AgCd2InSe4 (P-42c) by r2SCAN+rVV10 → E_f -0.61 eV atom⁻¹
Ta2BC (Cmcm) by r²SCAN → ρ_calc 14.11 g cm⁻³, energy above the convex hull of competing phases 46 meV/atom, cohesive energy of the solid 8.17 eV atom⁻¹, density of states at the Fermi energy 0.33 per eV per atom
Co2TeSeBr2 (Pmm2) by r2SCAN+rVV10 → ρ_calc 6.08 g cm⁻³, energy above the convex hull of competing phases 139 meV/atom, cohesive energy of the solid 3.34 eV atom⁻¹, density of states at the Fermi energy 0.16 per eV per atom
YHfF7 (P2_1) by HSE → computed band-gap energy 9.18 eV
MnFeF6 (C2/c), element: Mn by r2SCAN+U+V → mean r2SCAN linear-response U 6.11 eV, r2SCAN linear-response inter-site V averaged over the ligands 1.52 eV
C15 TaV2 (Fd-3m) by GGA-PBE → E_f -0.11 eV atom⁻¹
Sc3RuIn2 (P-3m1), spin-paired calculation by r²SCAN → modulus of rigidity 38 GPa, Young's modulus (Y) 100 GPa
ScAl3P4 (P-43m) by r²SCAN → ρ_calc 2.37 g cm⁻³, cohesive energy of the solid 4.33 eV atom⁻¹